Computed values

According to r²SCAN, Ba3Ga2SnGe [Imm2] (remark: metallic, and in good metals electrons carry most of the heat) has a Pugh's ductility index (B/G) of 1.51, a longitudinal wave velocity of 3.52 km/s, a shear wave velocity of 2.09 km/s, an average acoustic velocity of 2.31 km/s, a Debye temperature of 214 K and a minimum phonon thermal conductivity of 0.41 W/(m K).
According to r2SCAN+rVV10, triclinic C16H16N2O4 [No. 2] has a Pugh's ductility index (B/G) of 2.58, a longitudinal wave velocity of 3.89 km/s, a shear wave velocity of 1.97 km/s, an average acoustic velocity of 2.21 km/s, a Debye temperature of 320 K and a minimum phonon thermal conductivity of 1.0 W/(m K).
At the r²SCAN level, tetragonal PtCo2Mo [No. 119] (remark: metallic, and in good metals electrons carry most of the heat) shows a Pugh's ductility index (B/G) of 2.13, a longitudinal wave velocity of 5.41 km/s, a shear wave velocity of 2.90 km/s, an average acoustic velocity of 3.24 km/s, a Debye temperature of 410 K and a minimum phonon thermal conductivity of 1.1 W/(m K).
At the r²SCAN level, orthorhombic Al2Pb2Si2O9 [No. 60] shows a Pugh's ductility index (B/G) of 1.53, a longitudinal wave velocity of 5.64 km/s, a shear wave velocity of 3.33 km/s, an average acoustic velocity of 3.69 km/s, a Debye temperature of 480 K and a minimum phonon thermal conductivity of 1.3 W/(m K).
At the r²SCAN level, ScPd6Zn5 [Cmmm] (remark: metallic, and in good metals electrons carry most of the heat) shows a Pugh's ductility index (B/G) of 2.81, a longitudinal wave velocity of 4.82 km/s, a shear wave velocity of 2.36 km/s, an average acoustic velocity of 2.66 km/s, a Debye temperature of 324 K and a minimum phonon thermal conductivity of 0.89 W/(m K).
At the r²SCAN level, LaIr2GeAs [P4/nmm] (remark: metallic, and in good metals electrons carry most of the heat) shows a Pugh's ductility index (B/G) of 2.36, a longitudinal wave velocity of 4.63 km/s, a shear wave velocity of 2.41 km/s, an average acoustic velocity of 2.69 km/s, a Debye temperature of 302 K and a minimum phonon thermal conductivity of 0.74 W/(m K).
According to r²SCAN, tetragonal AlFeSc2C [No. 123] (remark: metallic, and in good metals electrons carry most of the heat) has a Pugh's ductility index (B/G) of 1.43, a longitudinal wave velocity of 7.42 km/s, a shear wave velocity of 4.46 km/s, an average acoustic velocity of 4.94 km/s, a Debye temperature of 589 K and a minimum phonon thermal conductivity of 1.5 W/(m K).
At the r²SCAN level, MgZn2WO6 [R3] shows a Pugh's ductility index (B/G) of 2.03, a longitudinal wave velocity of 6.19 km/s, a shear wave velocity of 3.37 km/s, an average acoustic velocity of 3.76 km/s, a Debye temperature of 509 K and a minimum phonon thermal conductivity of 1.5 W/(m K).
According to r2SCAN+rVV10, monoclinic SnAg3Se2S2 [No. 5] (remark: metallic, and in good metals electrons carry most of the heat) has a Pugh's ductility index (B/G) of 6.05, a longitudinal wave velocity of 3.59 km/s, a shear wave velocity of 1.32 km/s, an average acoustic velocity of 1.50 km/s, a Debye temperature of 153 K and a minimum phonon thermal conductivity of 0.41 W/(m K).
According to r2SCAN+rVV10, triclinic C10H6N2O4 [No. 2] has a Pugh's ductility index (B/G) of 2.37, a longitudinal wave velocity of 3.46 km/s, a shear wave velocity of 1.80 km/s, an average acoustic velocity of 2.01 km/s, a Debye temperature of 280 K and a minimum phonon thermal conductivity of 0.86 W/(m K).
According to r2SCAN+rVV10, monoclinic C11H17N3O3 [No. 7] has a Pugh's ductility index (B/G) of 2.33, a longitudinal wave velocity of 4.00 km/s, a shear wave velocity of 2.09 km/s, an average acoustic velocity of 2.34 km/s, a Debye temperature of 349 K and a minimum phonon thermal conductivity of 1.1 W/(m K).
According to r²SCAN, orthorhombic AlPd4Y [No. 65] (remark: metallic, and in good metals electrons carry most of the heat) has a Pugh's ductility index (B/G) of 2.96, a longitudinal wave velocity of 4.90 km/s, a shear wave velocity of 2.36 km/s, an average acoustic velocity of 2.66 km/s, a Debye temperature of 306 K and a minimum phonon thermal conductivity of 0.80 W/(m K).
At the r²SCAN level, tetragonal Al2Rh2NiCrTi2 [No. 115] (remark: metallic, and in good metals electrons carry most of the heat) shows a Pugh's ductility index (B/G) of 2.15, a longitudinal wave velocity of 6.29 km/s, a shear wave velocity of 3.37 km/s, an average acoustic velocity of 3.76 km/s, a Debye temperature of 469 K and a minimum phonon thermal conductivity of 1.3 W/(m K).
At the r²SCAN level, monoclinic MoVY2Si2C [No. 8] (remark: metallic, and in good metals electrons carry most of the heat) shows a Pugh's ductility index (B/G) of 1.70, a longitudinal wave velocity of 6.75 km/s, a shear wave velocity of 3.87 km/s, an average acoustic velocity of 4.30 km/s, a Debye temperature of 496 K and a minimum phonon thermal conductivity of 1.2 W/(m K).
At the r2SCAN+rVV10 level, LaY2In3Te6 [C2/m] shows a Pugh's ductility index (B/G) of 1.61, a longitudinal wave velocity of 3.22 km/s, a shear wave velocity of 1.88 km/s, an average acoustic velocity of 2.08 km/s, a Debye temperature of 191 K and a minimum phonon thermal conductivity of 0.37 W/(m K).
According to r²SCAN, orthorhombic Pt4HfScSi2 [No. 38] (remark: metallic, and in good metals electrons carry most of the heat) has a Pugh's ductility index (B/G) of 2.37, a longitudinal wave velocity of 4.82 km/s, a shear wave velocity of 2.51 km/s, an average acoustic velocity of 2.80 km/s, a Debye temperature of 332 K and a minimum phonon thermal conductivity of 0.87 W/(m K).